{"compound": "glassy InGaZnO4", "system": "In atom (bonded to 6 O; 3.53 Å from the defect) at an O vacancy holding one H (charge -1; as H on metal; the missing O was bonded to 1 In, 1 Ga and 1 Zn; nearest metals In at 1.8 Å, Zn at 1.9 Å, Ga at 2.1 Å, In at 2.7 Å and In at 3.5 Å)", "method": "r2SCAN", "remark": "not checked against measurements; a learned potential made the glass; it may ionize in a larger cell; metals trap two of the electrons, and in HSE06 such forms are almost never as stable as charge +1; without the cell's charged background, about 0.2 eV higher per unit of positive charge; with the core hole its sign may differ", "initial-state In 1s binding-energy shift (relative to its element's mean in the defect-free film) [eV]": -0.27, "initial-state In 1s binding-energy shift (relative to the same atom without the defect) [eV]": -0.08}